Relaxed structures from a DFT study of Sn on Zn's site near the interface of amorphous Al2O3 on amorphous InGaZn4O7

They can include metastable forms and reference structures, such as a clean host or a free molecule. Learned potentials proposed many of the starting structures, and made any amorphous part.

A periodic cell (Al52Ga11In11O155SnZn43), relaxed in r2SCAN:
273
Lattice="11 0 0 0 11 0 0 0 25.5228" pbc="T T T"
Zn 0.5 1.288 0.008
O 5.544 3.679 0.207
O 8.56 7.738 0.183
Al 10.614 4.551 0.313
Zn 5.066 8.819 0.393
Ga 6.62 0.493 0.488
Zn 10.569 7.828 0.485
Zn 3.559 3.738 0.621
O 6.989 9.715 0.573
In 7.554 5.824 0.661
O 3.241 9.249 0.725
O 2.935 5.408 1.235
O 3.73 1.788 1.422
Zn 8.689 2.225 1.365
O 5.898 7.234 1.387
O 10.51 1.53 1.727
O 6.867 1.319 2.106
O 7.91 3.879 2.059
O 10.824 4.457 2.108
In 7.799 8.463 2.11
O 0.652 7.618 2.19
In 5.913 3.24 2.319
Zn 2.248 8.768 2.328
Zn 1.291 5.787 2.367
Sn 4.183 6.742 2.425
O 8.391 6.509 2.561
Zn 10.761 10.888 2.69
Ga 3.067 0.924 2.923
O 9.572 9.4 2.909
O 1.711 10.601 2.96
Zn 0.385 2.789 3.114
O 4.87 4.925 3.142
In 8.99 4.813 3.635
O 2.234 2.43 3.712
O 7.045 9.598 3.668
O 4.421 0.063 3.785
Zn 10.559 7.835 3.791
Zn 6.332 0.597 3.856
O 5.548 2.588 4.333
O 2.028 5.484 4.324
O 4.524 7.343 4.358
In 3.514 3.868 4.573
Ga 8.762 10.084 4.58
O 10.387 0.22 4.728
O 10.278 3.348 4.697
Zn 5.679 8.839 4.751
Zn 5.788 5.947 5.02
O 10.02 6.236 4.986
O 1.114 8.4 4.997
Zn 1.174 10.375 5.005
Zn 2.745 7.299 5.199
O 7.579 5.047 5.258
O 7.741 0.456 5.356
O 9.238 8.607 5.58
Zn 4.316 0.516 5.668
In 0.507 4.846 5.684
Zn 9.525 1.646 5.875
Ga 8.374 6.865 5.965
O 6.657 7.464 5.974
O 4.688 4.679 6.066
O 2.466 0.219 6.177
In 6.499 3.297 6.166
O 5.14 9.828 6.289
O 1.904 3.57 6.632
In 10.924 8.039 6.779
O 5.421 1.511 6.991
Zn 1.569 1.654 6.992
O 3.377 7.771 6.978
Zn 6.708 10.891 6.953
O 8.25 2.496 7.129
O 0.729 6.15 7.406
Zn 2.889 9.637 7.45
Zn 5.462 8.251 7.457
O 10.757 1.515 7.585
O 9.093 7.085 7.745
O 0.921 9.471 7.777
Zn 4.697 5.139 7.957
O 6.26 4.043 8.213
Zn 2.429 6.821 8.319
Zn 9.754 2.921 8.525
Ga 2.002 3.848 8.493
O 6.835 9.648 8.461
Zn 4.292 1.234 8.556
O 5.617 6.731 8.65
Zn 0.113 10.936 8.699
Zn 7.058 2.372 8.77
O 2.607 2.139 8.896
Zn 10.311 5.774 8.924
Zn 7.235 5.585 9.023
O 3.937 10.344 8.96
O 3.158 5.103 9.146
In 8.438 8.547 9.214
O 8.823 4.54 9.326
O 0.421 4.028 9.396
O 9.574 10.204 9.734
O 5.749 1.442 9.919
O 2.503 7.687 9.988
O 8.624 2.089 10.07
Zn 5.734 10.286 10.11
O 1.219 0.03 10.322
O 10.507 7.159 10.283
O 7.578 7.112 10.449
Zn 5.55 7.333 10.471
In 2.886 9.645 10.701
Ga 8.604 0.426 10.849
In 2.212 1.753 11
Ga 8.473 3.713 11.105
Ga 1.132 7.291 11.112
Zn 3.494 5.16 11.208
O 6.647 3.964 11.311
O 4.813 8.898 11.303
Ga 5.464 2.516 11.375
Zn 0.448 4.427 11.361
O 7.222 10.4 11.361
Zn 10.838 10.051 11.454
O 3.769 3.238 11.565
O 3.563 0.358 11.794
O 9.648 4.964 11.844
Zn 9.038 6.962 11.75
O 4.959 6.161 11.983
O 1.728 5.777 12.085
O 1.222 8.854 12.073
O 9.799 0.467 12.229
O 0.762 2.7 12.169
O 9.415 8.664 12.661
Zn 6.498 5.327 12.778
O 8.469 2.683 12.877
Zn 4.729 7.862 13.012
Zn 7.748 9.582 13.027
O 5.684 1.644 13.105
Ga 10.21 2.041 13.15
Al 4.173 0.55 13.405
O 8.022 6.242 13.621
Zn 0.019 8.594 13.708
Zn 9.691 5.309 13.804
O 3.01 7.542 13.901
Zn 4.311 3.296 13.995
Al 2.018 6.075 14.04
Ga 7.126 2.445 14.106
O 6.34 8.312 14.116
Zn 1.605 2.69 14.155
O 3.232 1.675 14.273
O 6.179 4.085 14.322
O 2.729 4.435 14.254
O 0.237 6.681 14.256
O 4.232 9.993 14.316
O 0.227 1.277 14.43
O 10.531 3.741 14.388
O 7.198 10.621 14.606
O 1.236 9.645 14.832
Al 2.855 8.948 14.941
Al 7.569 7.313 14.979
Al 5.774 9.752 15.256
Al 0.366 0.012 15.553
O 7.791 1.884 15.752
O 9.018 7.845 15.854
O 9.713 10.434 15.945
Al 8.12 0.177 15.964
O 4.353 5.695 16.034
O 1.843 6.012 16.024
O 4.579 3.241 16.146
Al 10.754 3.775 16.108
Al 5.883 4.76 16.051
Al 0.208 6.707 16.084
Al 2.979 4.411 16.163
O 1.489 3.25 16.267
O 6.855 6.349 16.256
O 5.309 0.154 16.543
O 10.087 5.425 16.578
O 3.179 8.462 16.592
O 6.3 8.873 16.705
O 7.368 4.132 16.962
Al 9.729 8.978 16.961
O 0.902 0.512 17.071
Al 4.811 1.77 17.095
O 0.33 8.209 17.062
O 9.84 2.846 17.217
Al 3.469 6.48 17.412
Al 1.6 1.984 17.537
Al 7.938 2.526 17.513
Al 8.482 5.399 17.49
O 7.716 10.978 17.703
Al 6.389 7.454 17.814
Al 1.92 8.695 17.827
O 3.267 1.526 17.952
O 3.062 4.703 17.957
Al 6.05 10.23 17.969
O 6.142 2.31 18.2
O 4.98 6.575 18.462
O 7.74 6.594 18.594
O 2.375 7.21 18.605
O 9.467 9.412 18.665
O 1.061 2.917 18.933
O 2.196 10.053 18.881
O 9.119 4.559 19.037
O 8.763 1.877 19.063
Al 10.158 3.069 19.061
O 6.001 8.81 19.098
Al 8.921 0.118 19.214
O 5.063 0.115 19.316
Al 3.302 0.363 19.305
Al 2.471 4.156 19.511
Al 5.697 3.052 19.719
O 6.407 4.649 20.036
O 1.078 5.308 20.023
O 3.9 3.034 20.125
Al 8.158 5.586 20.129
Al 5.153 5.89 20.081
Al 9.975 8.468 20.056
O 0.701 8.419 20.162
O 10.652 0.245 20.272
Al 1.953 6.964 20.302
O 9.364 6.926 20.463
Al 1.159 10.149 20.463
O 7.746 10.794 20.53
O 3.529 5.525 20.621
Al 5.022 8.592 20.553
Al 6.095 0.297 20.832
O 2.447 0.39 20.878
O 10.428 3.058 20.896
O 3.304 8.265 20.944
O 5.87 2.012 21.152
O 5.781 7.101 21.24
Al 0.465 4.393 21.371
Al 10.674 1.468 21.625
O 9.448 9.139 21.624
O 5.292 9.94 21.624
Al 4.244 2.549 21.863
O 2.081 3.764 21.954
O 8.281 5.516 21.997
O 1.768 6.657 22.109
Al 8.999 7.255 22.176
Al 8.388 10.474 22.203
Al 3.198 5.248 22.433
O 0.905 10.027 22.416
O 9.186 1.124 22.501
Al 2.254 0.303 22.716
Al 2.916 8.032 22.696
O 4.649 4.031 22.802
O 3.919 1.112 22.88
O 0.971 1.659 22.865
O 10.685 4.81 22.92
O 6.813 0.271 22.966
Al 5.943 7.15 23.121
O 7.617 7.828 23.055
Al 8.865 4.545 23.313
O 4.129 6.741 23.253
O 10.397 7.48 23.268
Al 5.067 10.452 23.344
O 7.463 3.34 23.381
Al 10.565 9.277 23.406
O 3.282 9.719 23.394
Al 7.844 1.631 23.526
Al 1.562 3.289 23.711
Al 0.731 6.331 23.668
O 8.926 9.923 23.879
Al 5.943 4.138 24.041
O 2.141 5.071 23.966
O 5.746 8.802 24.081
O 6.424 5.806 24.275
O 1.968 7.777 24.272
O 2.971 2.756 24.64
Al 7.688 8.843 24.554
O 2.065 0.322 24.906
Al 2.092 9.483 24.915
O 5.059 0.309 25.032
O 0.332 3.149 25.051
O 8.995 4.691 25.094
Zn 3.021 6.387 25.109
O 0.275 9.469 25.104
Al 3.568 1.238 25.221
O 8.013 1.427 25.247
O 0.278 6.094 25.42

A periodic cell (Al52Ga11In11O155SnZn43, charge +2), relaxed in HSE06:
273
Lattice="11 0 0 0 11 0 0 0 25.5228" pbc="T T T"
Al 3.543 1.26 0.005
Zn 0.539 1.336 0.236
O 5.457 3.889 0.174
O 8.476 7.722 0.165
Al 10.701 4.532 0.306
Zn 5.073 8.844 0.296
Zn 2.097 7.034 0.427
Ga 6.596 0.487 0.496
Zn 10.424 7.807 0.511
In 7.62 5.76 0.647
O 6.919 9.699 0.594
O 3.551 8.269 1.23
Zn 8.589 2.27 1.432
O 2.942 5.535 1.418
O 6.095 7.088 1.472
O 3.908 1.812 1.644
O 10.403 1.534 1.84
O 6.816 1.358 2.103
O 7.742 3.981 2.061
O 10.861 4.411 2.089
In 7.787 8.436 2.106
In 5.672 3.193 2.24
O 0.898 7.529 2.153
Sn 4.362 6.658 2.285
O 8.783 6.59 2.536
Zn 1.279 5.628 2.635
Zn 2.27 8.87 2.786
Zn 10.755 10.869 2.811
O 9.545 9.359 2.925
O 1.698 10.678 2.933
Ga 3.048 0.948 3.048
Zn 0.315 2.746 3.177
O 4.882 5.015 3.283
In 8.928 4.815 3.65
Zn 10.452 7.683 3.594
O 6.951 9.541 3.612
Zn 6.268 0.629 3.845
O 2.17 2.435 3.787
O 3.84 7.813 3.83
O 4.393 0.01 3.854
O 5.43 2.636 4.321
O 1.962 5.423 4.469
Zn 5.385 8.906 4.566
Ga 8.628 10.014 4.568
O 10.191 3.369 4.694
In 3.406 3.788 4.742
O 10.252 0.153 4.785
Zn 5.732 5.738 4.923
O 0.932 8.358 4.87
O 9.971 6.243 5.058
Zn 2.546 7.233 5.234
O 7.63 0.425 5.309
O 7.56 5.019 5.275
Zn 0.874 10.277 5.435
O 6.358 7.378 5.634
Zn 4.221 0.44 5.739
O 8.959 8.582 5.667
In 0.375 4.782 5.774
Zn 9.419 1.564 5.922
Ga 8.128 6.855 5.927
O 4.623 4.658 6.111
O 2.386 0.203 6.235
In 6.431 3.218 6.193
O 5.092 9.76 6.248
In 10.703 7.874 6.646
O 1.852 3.569 6.668
O 3.253 7.744 6.926
Zn 6.637 10.854 6.928
O 5.342 1.479 6.981
Zn 1.545 1.651 7.096
O 8.166 2.426 7.134
O 0.596 6.127 7.436
Zn 5.367 8.202 7.353
O 0.682 9.493 7.429
Zn 2.767 9.589 7.499
O 10.705 1.479 7.585
O 8.806 6.974 7.722
Zn 4.704 5.132 8.012
O 6.271 4.053 8.184
Zn 2.339 6.779 8.298
O 6.777 9.639 8.436
Ga 1.996 3.842 8.541
Zn 4.263 1.193 8.587
Zn 9.725 2.858 8.56
O 5.633 6.757 8.573
Zn 0.035 10.845 8.665
Zn 7.027 2.402 8.831
O 2.579 2.126 8.899
Zn 7.32 5.63 8.889
O 3.858 10.311 8.94
Zn 10.278 5.718 9.008
O 3.134 5.125 9.141
In 8.347 8.539 9.19
O 8.807 4.472 9.33
O 0.417 4.001 9.425
O 9.524 10.149 9.715
O 5.712 1.415 9.928
O 2.347 7.774 9.88
O 8.59 2.055 10.085
Zn 5.718 10.253 10.107
O 1.193 10.97 10.247
O 10.47 7.15 10.284
O 7.567 7.091 10.43
Zn 5.556 7.28 10.435
In 2.872 9.624 10.721
Ga 8.591 0.393 10.848
In 2.16 1.694 10.987
Ga 8.45 3.681 11.126
Ga 1.099 7.289 11.106
O 6.628 3.903 11.34
Zn 3.485 5.105 11.273
O 4.786 8.852 11.251
Ga 5.425 2.48 11.394
Zn 0.435 4.396 11.404
Zn 10.81 9.998 11.427
O 7.213 10.371 11.354
O 3.723 3.182 11.502
O 3.502 0.33 11.822
O 9.625 4.941 11.837
Zn 9.01 6.972 11.758
O 4.967 6.141 11.961
O 1.719 5.779 12.056
O 1.22 8.842 12.079
O 9.815 0.448 12.193
O 0.757 2.657 12.169
O 9.436 8.671 12.669
Zn 6.496 5.298 12.782
O 8.477 2.643 12.889
Zn 4.754 7.849 12.989
Zn 7.768 9.587 13.029
O 5.655 1.633 13.122
Ga 10.213 1.995 13.154
Al 4.144 0.546 13.419
O 8.023 6.245 13.613
Zn 0.045 8.619 13.73
Zn 9.687 5.291 13.794
O 3.015 7.541 13.857
Al 2.016 6.081 14.032
Ga 7.131 2.422 14.11
Zn 4.323 3.269 14.074
O 6.363 8.326 14.102
Zn 1.599 2.688 14.155
O 2.74 4.441 14.23
O 0.233 6.689 14.222
O 3.222 1.666 14.305
O 6.2 4.067 14.333
O 4.25 9.989 14.32
O 0.226 1.252 14.444
O 10.548 3.729 14.378
O 7.229 10.639 14.607
Al 2.887 8.924 14.919
O 1.275 9.652 14.91
Al 7.587 7.321 14.974
Al 5.806 9.759 15.238
Al 0.385 0.032 15.613
O 7.815 1.884 15.762
O 9.046 7.834 15.865
Al 8.148 0.177 15.972
Al 5.9 4.774 16.047
O 4.361 5.699 16.011
O 1.823 6.018 15.981
Al 0.183 6.712 16.04
O 9.734 10.419 15.975
Al 10.764 3.787 16.094
Al 2.969 4.456 16.142
O 4.596 3.261 16.155
O 6.85 6.367 16.238
O 1.499 3.285 16.263
O 5.328 0.159 16.544
O 10.088 5.426 16.547
O 3.246 8.365 16.543
O 6.358 8.892 16.685
O 7.39 4.161 16.97
Al 9.741 8.966 16.989
O 0.829 0.619 17.138
Al 4.846 1.788 17.078
O 0.338 8.182 17.064
O 9.852 2.897 17.234
Al 3.533 6.493 17.407
Al 7.972 2.556 17.497
Al 8.523 5.406 17.493
Al 1.619 2.059 17.55
Al 1.962 8.611 17.717
O 7.745 10.977 17.714
Al 6.426 7.464 17.786
O 3.288 1.556 17.923
O 3.072 4.746 17.935
Al 6.085 10.235 17.947
O 6.177 2.325 18.176
O 5.03 6.573 18.441
O 7.792 6.628 18.563
O 2.43 7.224 18.622
O 2.254 10.053 18.64
O 9.543 9.461 18.702
O 1.093 2.986 18.954
O 8.787 1.908 19.063
Al 10.18 3.111 19.071
O 9.17 4.613 19.056
O 6.009 8.825 19.066
Al 8.904 0.151 19.196
Al 3.367 0.327 19.181
O 5.101 0.132 19.294
Al 2.512 4.229 19.501
Al 5.751 3.106 19.672
O 6.457 4.694 20.024
Al 1.132 10.248 20.026
O 3.954 3.118 20.09
O 1.134 5.365 20.072
Al 8.186 5.646 20.114
Al 5.193 5.922 20.068
Al 10.015 8.556 20.139
O 0.756 8.53 20.206
O 10.678 0.284 20.27
Al 2.063 7.003 20.34
O 9.334 7.039 20.484
Al 5.08 8.619 20.55
O 7.766 10.817 20.544
O 3.57 5.581 20.634
O 2.4 0.291 20.707
Al 6.11 0.354 20.817
O 10.469 3.082 20.92
O 3.365 8.296 20.968
O 5.931 2.079 21.101
O 5.877 7.131 21.184
Al 0.541 4.396 21.384
Al 10.691 1.488 21.639
O 5.341 9.976 21.613
O 9.536 9.244 21.719
Al 4.311 2.635 21.805
O 2.159 3.815 22
O 8.375 5.512 21.991
O 1.84 6.688 22.166
Al 9.011 7.232 22.204
Al 8.36 10.521 22.224
Al 2.327 0.329 22.488
O 9.215 1.144 22.537
Al 3.266 5.324 22.491
O 3.945 1.138 22.669
Al 3.032 8.053 22.75
O 1.076 1.661 22.787
O 4.698 4.06 22.826
O 0.919 10.124 22.906
O 6.788 0.368 22.966
O 10.782 4.819 22.951
O 7.63 7.881 23.012
Al 5.978 7.163 23.062
O 4.222 6.782 23.165
Al 8.95 4.553 23.313
O 10.397 7.467 23.296
Al 5.045 10.571 23.305
O 7.532 3.378 23.407
O 3.293 9.84 23.379
Al 10.41 9.286 23.456
Al 7.868 1.663 23.555
Al 0.804 6.349 23.647
Al 1.621 3.24 23.696
O 8.805 9.977 23.921
Al 6.021 4.205 24.008
O 5.749 8.85 24.043
O 2.26 5.07 24.08
O 6.539 5.852 24.228
O 1.982 7.926 24.274
Al 7.614 8.847 24.541
Al 1.708 9.703 24.526
O 2.966 2.651 24.706
O 0.383 3.116 25.046
O 4.986 0.319 25.071
O 9.091 4.696 25.099
O 0.07 9.421 25.199
O 7.952 1.474 25.281
O 2.098 0.211 25.433
O 0.33 6.127 25.423
Zn 3.513 4.327 25.478

A periodic cell (Al52Ga11In11O155SnZn43, charge +1, net moment 1 μB), relaxed in HSE06:
273
Lattice="11 0 0 0 11 0 0 0 25.5228" pbc="T T T"
Zn 0.533 1.283 0.061
O 5.637 3.843 0.22
O 8.58 7.714 0.195
Al 10.642 4.557 0.29
Ga 6.691 0.435 0.444
Zn 10.604 7.879 0.429
Zn 5.098 8.823 0.351
In 7.539 5.758 0.605
O 7 9.654 0.563
Zn 3.681 4.03 0.665
O 3.24 8.897 0.712
O 3.105 5.862 1.289
O 5.834 7.178 1.3
Zn 8.702 2.187 1.379
O 3.978 1.784 1.598
O 10.502 1.505 1.765
O 6.967 1.184 2.083
O 7.879 3.813 2.075
O 10.875 4.481 2.071
In 7.797 8.422 2.108
Zn 1.286 5.856 2.238
O 0.73 7.703 2.162
In 5.907 3.005 2.289
Zn 2.31 8.869 2.424
O 8.207 6.432 2.526
Sn 4.573 6.386 2.605
Zn 10.727 10.871 2.747
O 4.402 4.365 2.871
Ga 3.081 0.939 2.987
O 9.537 9.337 2.969
O 1.709 10.648 3.001
Zn 0.32 2.808 3.109
In 8.895 4.802 3.633
O 3.754 7.971 3.595
O 6.975 9.526 3.647
Zn 10.591 7.804 3.727
O 4.443 0.067 3.846
O 2.152 2.382 3.754
Zn 6.399 0.587 3.888
O 5.866 2.505 4.34
O 1.933 5.543 4.305
Zn 5.31 8.997 4.509
Ga 8.688 9.998 4.607
O 10.311 0.178 4.74
O 10.226 3.426 4.665
In 3.25 3.869 4.665
O 9.915 6.317 4.904
O 0.96 8.443 5.013
Zn 5.782 5.859 5.056
Zn 2.575 7.322 5.12
Zn 1.108 10.401 5.061
O 7.571 5.067 5.322
O 7.718 0.354 5.421
Zn 4.273 0.541 5.718
In 0.374 4.91 5.658
O 6.455 7.492 5.7
O 9.053 8.642 5.78
Ga 8.226 6.901 5.932
Zn 9.458 1.508 5.961
O 4.618 4.647 5.963
O 2.422 0.241 6.184
In 6.538 3.217 6.162
O 5.023 9.78 6.237
O 1.823 3.615 6.583
O 3.314 7.703 6.845
In 10.797 8.05 6.776
O 5.387 1.485 7.014
Zn 1.533 1.669 7.024
Zn 6.617 10.823 6.951
O 8.238 2.449 7.161
Zn 5.42 8.214 7.348
O 0.59 6.176 7.365
Zn 2.866 9.603 7.418
O 10.731 1.47 7.6
O 0.882 9.441 7.721
O 8.846 6.974 7.75
Zn 4.682 5.12 7.918
O 6.256 4.058 8.118
Zn 2.358 6.824 8.247
O 6.747 9.592 8.44
Ga 1.964 3.855 8.473
Zn 4.254 1.217 8.586
Zn 9.731 2.874 8.558
O 5.607 6.728 8.561
Zn 0.093 10.877 8.703
Zn 7.02 2.415 8.812
O 2.554 2.142 8.854
Zn 7.29 5.635 8.879
Zn 10.241 5.742 8.939
O 3.875 10.327 8.94
O 3.124 5.118 9.061
In 8.351 8.542 9.21
O 8.774 4.488 9.342
O 0.39 4.032 9.37
O 9.524 10.166 9.7
O 5.715 1.432 9.924
O 2.428 7.702 9.904
O 8.583 2.066 10.087
Zn 5.691 10.258 10.113
O 1.195 0.004 10.316
O 10.474 7.136 10.26
O 7.544 7.095 10.43
Zn 5.525 7.279 10.42
In 2.854 9.62 10.69
Ga 8.577 0.396 10.833
In 2.18 1.718 10.989
Ga 8.432 3.694 11.122
Ga 1.107 7.268 11.07
Zn 3.472 5.123 11.221
O 6.611 3.912 11.342
O 4.769 8.85 11.255
O 7.207 10.357 11.337
Ga 5.417 2.483 11.396
Zn 0.414 4.406 11.363
Zn 10.799 10.003 11.44
O 3.716 3.198 11.462
Zn 9.002 6.951 11.74
O 3.534 0.33 11.795
O 9.615 4.945 11.842
O 1.711 5.765 12.049
O 4.945 6.143 11.956
O 1.207 8.819 12.042
O 0.732 2.671 12.143
O 9.777 0.439 12.201
O 9.418 8.652 12.647
Zn 6.471 5.303 12.787
O 8.464 2.658 12.892
Zn 4.729 7.853 12.99
Zn 7.754 9.582 13.027
O 5.647 1.637 13.125
Ga 10.197 1.997 13.133
Al 4.135 0.533 13.409
O 8.005 6.233 13.62
Zn 0.03 8.568 13.697
Zn 9.674 5.284 13.803
O 3.008 7.534 13.892
Al 2.015 6.07 14.039
Ga 7.122 2.427 14.119
Zn 1.573 2.696 14.149
Zn 4.316 3.255 14.093
O 6.342 8.319 14.11
O 2.733 4.431 14.239
O 0.232 6.663 14.244
O 3.195 1.667 14.258
O 6.183 4.068 14.343
O 4.227 9.987 14.336
O 0.21 1.251 14.417
O 10.54 3.729 14.395
O 7.211 10.628 14.61
O 1.238 9.626 14.838
Al 7.565 7.309 14.98
Al 2.855 8.924 14.952
Al 5.787 9.755 15.253
Al 0.368 0 15.551
O 7.792 1.882 15.77
O 9.025 7.832 15.854
Al 8.123 0.176 15.98
O 4.35 5.685 16.024
O 1.833 6.006 16.002
O 9.714 10.426 15.959
Al 10.757 3.771 16.113
Al 5.892 4.766 16.063
Al 0.198 6.702 16.068
O 4.586 3.235 16.167
Al 2.965 4.43 16.152
O 6.828 6.36 16.247
O 1.492 3.254 16.263
O 5.329 0.159 16.553
O 10.096 5.417 16.585
O 3.173 8.417 16.599
O 6.33 8.884 16.705
O 7.385 4.142 16.978
Al 9.729 8.967 16.965
O 0.917 0.519 17.056
Al 4.837 1.772 17.118
O 0.325 8.189 17.067
O 9.847 2.864 17.242
Al 3.489 6.492 17.401
Al 1.613 1.985 17.521
Al 7.957 2.53 17.527
Al 8.523 5.372 17.522
O 7.73 10.994 17.723
Al 6.405 7.448 17.801
Al 1.91 8.655 17.834
O 3.28 1.53 17.949
O 3.064 4.721 17.936
Al 6.074 10.23 17.969
O 6.156 2.331 18.221
O 4.994 6.576 18.454
O 7.758 6.584 18.58
O 2.386 7.183 18.616
O 9.483 9.427 18.669
O 1.081 2.92 18.919
O 2.208 10.033 18.854
O 8.788 1.884 19.084
Al 10.187 3.066 19.093
O 9.151 4.562 19.078
O 6 8.813 19.092
Al 8.934 0.126 19.227
O 5.079 0.117 19.305
Al 3.32 0.337 19.258
Al 2.47 4.149 19.458
Al 5.701 3.095 19.724
O 3.901 3.103 20.116
O 6.418 4.685 20.058
O 1.128 5.259 20.076
Al 8.174 5.607 20.134
Al 5.165 5.927 20.085
O 0.72 8.403 20.148
Al 9.995 8.495 20.061
O 10.682 0.24 20.283
Al 1.997 6.934 20.316
Al 1.182 10.135 20.43
O 9.337 6.977 20.459
O 7.753 10.803 20.548
Al 5.024 8.639 20.554
O 3.552 5.581 20.657
Al 6.101 0.336 20.826
O 2.466 0.404 20.82
O 10.519 3.022 20.939
O 3.298 8.321 20.946
O 5.848 2.046 21.146
O 5.782 7.15 21.237
Al 0.55 4.349 21.439
O 9.503 9.169 21.644
O 5.273 9.996 21.628
Al 10.742 1.429 21.67
Al 4.215 2.619 21.854
O 8.344 5.523 21.997
O 2.164 3.744 22.077
O 1.798 6.643 22.124
Al 9.028 7.262 22.179
Al 8.403 10.482 22.214
O 0.965 10.021 22.37
O 9.229 1.119 22.518
Al 3.232 5.306 22.476
Al 2.331 0.306 22.615
Al 2.879 8.113 22.676
O 4.672 4.075 22.819
O 3.914 1.18 22.871
O 6.828 0.31 22.965
O 1.054 1.602 22.952
O 10.745 4.819 22.954
O 7.64 7.856 23.028
Al 5.956 7.214 23.092
Al 8.925 4.551 23.301
O 4.136 6.85 23.265
O 10.414 7.484 23.281
Al 5.079 10.525 23.35
O 7.506 3.364 23.37
Al 10.598 9.291 23.366
O 3.272 9.812 23.443
Al 7.876 1.654 23.51
Al 0.776 6.351 23.688
Al 1.679 3.304 23.823
O 8.943 9.924 23.884
Al 5.992 4.184 24.006
O 5.773 8.855 24.049
O 2.24 5.131 24.064
O 6.455 5.858 24.218
O 1.903 7.866 24.198
Al 7.729 8.822 24.544
O 3.031 2.813 24.874
Al 2.104 9.522 24.973
O 5.077 0.333 25.058
O 0.378 3.148 25.07
O 9.028 4.691 25.081
Zn 3.133 6.661 25.08
O 0.282 9.548 25.073
O 8.031 1.437 25.226
O 2.173 0.307 25.34
Al 3.631 1.288 25.437
O 0.315 6.114 25.447
